{"compound": "Nb₂SnO₇", "space_group": "P2₁/c", "method": "r2SCAN+rVV10", "formation energy [eV per atom]": -2.64}